Simulation summary

## Na₃AuC₄N₄ (R3c)
HSE06 results
remark: doubtful
electron band mass: 8.48 m_0

## Ti₂Ga₃N₅ (Imm2)
PET-MAD-S 1.6 (machine-learned potential) results
volume: 11.7 Å3/atom